Computed values

the decomposition of adsorbed Al(CH3CH(CH2)CH3)3I to adsorbed Al(CH3CH(CH2)CH3)2I and adsorbed CH3CH(CH2)CH3 on Al3Ti(110) with Al termination was studied in rev-vdW-DF2, where its breaking Al-C bond distance at the TS equals 2.10 Å, its TS imaginary mode frequency with a frozen slab (absolute value) equals 11 cm⁻¹, its Q_ads^TS (Bader, net) equals -0.95 e and its ZPE correction to Ea,fwd equals -0.04 eV.
Within PW6B95-D3(BJ)//ωB97X-D3(BJ), the gas-phase ligand exchange TaCl5 + Al(N(CH3)2)3 → Ta(N(CH3)2)Cl4 + Al(N(CH3)2)2Cl (remark: not checked against measurements) is found to have a ΔHr(T = 298 K) of -75.0 kJ mol⁻¹.
Within DFT (r2SCAN), a Zn atom (bonded to 5 O at 1.94 to 2.48 Å) in amorphous ternary oxide containing indium and zinc in a mole ratio of 1 to 1 (melt-quench model no. 4, without defects) (remark: such values missed their lab check; a learned potential made the glass) is found to have a nuclear quadrupole coupling constant C_Q of ⁶⁷Zn of 15.6 MHz and an electric-field-gradient (EFG) asymmetry η of 0.63.
Within rev-vdW-DF2, substitutional W at a lattice site 0.7 Å below the stepped Ir(211) surface is found to have a h_W above the clean-surface top atomic plane of -0.73 Å, a displacement Δr of W from its nominal lattice site of 0.05 Å, a nearest-neighbor W–Ir distance of 2.61 Å, a Bader charge on W of 1.13 e and a maximal displacement magnitude among host atoms of 0.04 Å.
Within DFT (r2SCAN), In [I4/mmm] (body-centred tetragonal structure, in tension along [001], other stresses relaxed) (remark: in r2SCAN the structure is unstable, or nearly so, even before it's strained) is found to have an ε_trans (⊥ load, ⊥ [100]) at ε_axial = +15% of -4.6 %, an ε_trans (⊥ load, ⊥ [100]) at ε_axial = +17.5% of -5.1 %, an ε_trans (⊥ load, ⊥ [100]) at ε_axial = +20% of -5.5 %, an ε_trans (⊥ load, ⊥ [100]) at ε_axial = +22.5% of -5.8 %, an ε_trans (⊥ load, ⊥ [100]) at ε_axial = +25% of -6.0 % and an ε_trans (⊥ load, ⊥ [100]) at ε_axial = +27.5% of -6.2 %.
Within LAK on r2SCAN geometries, an O atom (bonded to 2 Ga and 1 Zn at 1.84 to 1.94 Å) in a-In–Ga–Zn–O with cation ratio In:Ga:Zn = 1:3:6 (melt-quench model no. 3, without defects) (remark: such values missed their lab check; a learned potential made the glass) is found to have a NQCC C_Q for ¹⁷O of 5.19 MHz.
Within hybrid DFT (HSE06), a Cl interstitial defect (Cl_i) in cubic Dy2O3 (remark: the guest may have taken a host atom's site) is found to have a r_min(Cl–Dy), charge state q = 0 of 2.46 Å and a r_min(Cl–Dy), charge state q = -1 of 2.44 Å.
Within ωB97M-V//r2SCAN+rVV10, the reaction C2H4(g) → C2H4* (addition to dangling bonds; one C atom bonds to each site) at two neighbouring top atoms (bare C and bare C) on 4H-SiC(000-1) with all other sites capped by H (0.98 nm² surface cell) (remark: not checked against measurements) is found to have a reaction energy from separated reactants to product of -4.05 eV.
A surface Rh atom (bonded to 9 Rh, and to O of the adsorbate; 0.1 Å above the adsorbate-free surface's top heavy atom; one of 6 alike) beside the adsorbed product of the step O2 → O* + O* (O2 dissociates at its O-O bond) on clean (111) surface of rhodium (adsorbate coverage of 1.01 per nm²) was studied in r2SCAN+rVV10 (remark: the product may have lower forms), where its length of the shortest rhodium–rhodium bond equals 2.61 Å, its longest Rh–Rh bond length equals 2.74 Å and its surface–adsorbate Rh–O bond length equals 1.98 Å.
Within DD-r2SCAN, Cr on Ga's site in zinc-blende GaAs [F-43m] (net spin 2 μB at charge +1 and 3 μB at charge 0) (remark: may be a broken-symmetry spin state; such values missed their lab check) is found to have a vertical emission energy for radiative electron capture at charge state +1 of 1.05 eV, a vertical optical transition energy for electron ionization at q = 0 of 1.32 eV and a vertical optical ionization energy, hole to the valence band, initial charge state +1 of 0.30 eV.
An O atom (bonded to 2 Ga and 1 Zn at 1.82 to 1.93 Å) in a-InGaZnO4 obtained at a quenching rate of 3 K ps⁻¹ (melt-quench model no. 2, without defects) was studied in DFT (r2SCAN) (remark: such values missed their lab check; a learned potential made the glass), where its NQCC C_Q for ¹⁷O equals 4.88 MHz and its electric-field-gradient (EFG) asymmetry η equals 0.24.
An Al atom (bonded to 4 O at 1.74 to 1.85 Å; 2.4 Å from the defect's centre; 5.0 Å into the amorphous Al2O3 from the interface) at an O vacancy with added N (charge 0; spin moment 1 μB; 5.3 Å into the amorphous Al2O3 from the interface) in a stack of non-crystalline Al2O3 layer over a non-crystalline In3GaZn2O8 underlayer was studied in hybrid DFT (HSE06) (remark: one small model of the interface), where its ground-state Al partial charge from intrinsic atomic orbitals equals 1.34 e.
Within HSE06+rVV10 on r2SCAN+rVV10 geometries, one Na atom on an ideal, vacancy-free InSe ML membrane (freestanding) (remark: not checked against measurements) is found to have a through-plane migration barrier across the sheet from the landing site of 2.39 eV.
Within rev-vdW-DF2, SiF2(CH3)2(a) → SiF2CH3(a) + CH3(a) on the molybdenum (110) surface (remark: not checked against measurements) is found to have a ΔE_rxn (species adsorbed separately) of -1.03 eV.
Within r2SCAN-D4//ωB97X-D3(BJ), the gas-phase dissociative ionization e⁻ + hmds → (CH3)3SiN + SiMe3⁺ + 2 e⁻ (parent molecule: bis(trimethylsilyl)aminyl radical) (remark: not checked against measurements) is found to have a minimum energy thermochemically required for the reaction at 0 K of 10.57 eV.
Within r2SCAN+rVV10, a single Ir adatom on β-Si3N4(10-10) with 4.5 NH2 and 4.5 NH per nm² (not reacted with the substrate) (remark: this method missed its lab check; an atom lies within the surface; rests on an intact structure that is metastable against reacting with the surface) is found to have an E_bind vs. free atom (> 0 if bound) of 2.49 eV.
Within B2GP-PLYP-D3(BJ)//ωB97X-D3(BJ), gaseous Mo(OEt) (name: ethoxomolybdenum) (remark: not checked against measurements) is found to have a vertical IP of 7.20 eV, a first adiabatic ionization energy of 6.92 eV, a vertical first electron affinity of 0.56 eV, an adiabatic electron affinity EA_ad of 0.63 eV and a vertical detachment energy (VDE) of the anion of 0.65 eV.
Interstitial Au in 2H-WS2 [P63/mmc] was studied in r2SCAN+rVV10, where its r_min(Au–S), charge state q = +1 equals 2.19 Å, its r_min(Au–S), charge state q = 0 equals 2.53 Å and its r_min(Au–S), charge state q = -1 equals 2.52 Å.
Within DFT (r2SCAN), an Au interstitial defect (Au_i) in zinc-blende SiGe (ordered alloy, lowest-energy configuration along the migration path) (remark: a rival form or path lies close; not checked against measurements) is found to have a defect relaxation volume in charge state +1 at EF = E_VBM of 21.0 Å³ and a V_rel (q = +1, EF = CBM) of 18.2 Å³.
Within HSE06 on r2SCAN geometries, an O atom (bonded to 2 Ga and 1 Zn; 3.52 Å from the defect) at interstitial H (charge -1; as H on metal; nearest metals Ga at 1.6 Å, Ga at 1.7 Å, Ga at 2.9 Å, Ga at 3.1 Å and Ga at 3.2 Å) in a-In–Ga–Zn–O with cation ratio In:Ga:Zn = 1:4:1 (remark: such values missed their lab check; a learned potential made the glass; usually not the lowest form at this charge; the sign means little, as η is near 1) is found to have a NQCC C_Q for ¹⁷O of -4.97 MHz.
Within DFT (r2SCAN), a P substitutional on O (PO) in monoclinic HfO2 (charge -1, at a 3-fold site of O, C1 symmetry, atom: the defect's P, with 4 Hf and 7 O as neighbours) is found to have a highest local vibrational mode (LVM) frequency with only this atom allowed to move of 529 cm⁻¹, a single-atom vibrational frequency along the axis of intermediate stiffness with all other atoms frozen of 325 cm⁻¹ and an Einstein wavenumber along the softest principal axis (all other atoms fixed) of 285 cm⁻¹.
the SiF3-SiH3 + CH3CO3H reaction (aqueous Si-Si oxidation, cluster model of Si) (multistep oxidation in 1 M etchant with 3 extra explicit solvent waters) was studied in PBE0-D3(BJ)/SMD//B3LYP-D4 (remark: this method missed its lab check; the change with temperature is unreliable), where its log₁₀(k_TST/s⁻¹) per bond (80 °C, [etchant] = 1 M) equals 5.6.
Within DD-RSH-CAM, an Y substitutional on Ba (YBa) in tetragonal perovskite BaTiO3 (remark: the perfect host is probably unstable at 0 K; this method missed its lab check on levels) is found to have a full width at half maximum of the emission band at room temperature for hole capture at charge 0 of 0.75 eV.
Si–H oxidation in Si(GeH3)(OH)2–H (SiGe model cluster) by HO2⁻(aq) (multistep oxidation in 1 M etchant with 3 extra explicit solvent waters) was studied in r2SCAN-D4/SMD//B3LYP-D4 (remark: this method missed its lab check; the change with temperature is unreliable), where its log₁₀(k_TST/s⁻¹) per bond (80 °C, [etchant] = 1 M) equals 7.9.